According to r2SCAN, the Ni_{i} defect in monoclinic As4Li5 in C2/m, #12 has a binding energy of one added Ni atom of -0.12 eV, a volume that one added Ni atom takes up of 2.7 Å³ and a change of the cell's net moment with one Ni atom added of 0.00 μB.

According to r2SCAN+rVV10, cubic BaBi12Pd4 in Im-3, #204 has a shear modulus of 19 GPa and a Young's modulus of 51 GPa.

At the r2SCAN level, the (001) surface of ZrAsSe in P4/nmm shows a surface energy of 0.31 J/m².

According to r2SCAN, monoclinic AgBi5Nb4O18 in Cm, #8 has a formation energy of -2.09 eV per atom.

At the r2SCAN+U level, a neutral O vacancy in Na2Ba2FeTi3Si4O18 in P1 shows a change of the net moment by a vacancy of -2 μB.

At the PBEsol level, hexagonal GeNi2Sr(10-13) surface in P63/mmc, #194 (no spin) shows a surface energy of 1.22 J/m².

At the r2SCAN level, monoclinic ClO3SnTb(001) surface in C2/m, #12 (remark: 4f levels left out) shows an ionization energy of 7.77 eV.

At the r2SCAN level, NiSn(BO3)2 in R-3 shows a shear modulus of 92 GPa and a Young's modulus of 236 GPa.

At the r2SCAN+rVV10 level, rhombohedral potassium hexachlorotantalate(V) in R-3, #148 shows a bulk modulus of 16 GPa.

According to r2SCAN, orthorhombic Mg3Pd3Zn2(013) surface in Immm, #71 has a surface energy of 1.26 J/m².

At the r2SCAN level, ScVB4 in P6/mmm shows a density of 4.39 g/cm³, an energy above competing phases of -32 meV/atom, a cohesive energy of 6.46 eV/atom and a states at Fermi level of 0.21 per eV per atom.

At the r2SCAN level, Zr4BN in P2/m shows a shear modulus of 55 GPa and a Young's modulus of 144 GPa.

According to r2SCAN+rVV10, tetragonal AsNbO5 in P4/n, #85 has a shear modulus of 58 GPa and a Young's modulus of 135 GPa.

According to r2SCAN, Be as a dilute alloying solute in orthorhombic MoN2Ti in Pmmn, #59 has a heat of solution of Be on N's site of 3.50 eV, a heat of solution of Be on N's site at saturation of 4.97 eV and a change of volume by one atom of Be on N's site of 4.4 Å³.

According to r2SCAN, orthorhombic B3La2Na3O9 in Amm2, #38 has a magnetic moment of 0.00 μB per atom.

At the the study of a molecule's splitting in DFT (r2SCAN, on a path from the gas that only a learned potential relaxed) level, the (010) surface of Tm5Ni2In4 in Pbam (remark: on (010)) shows a barrier to splitting gaseous H2S in r2SCAN of 0.00 eV.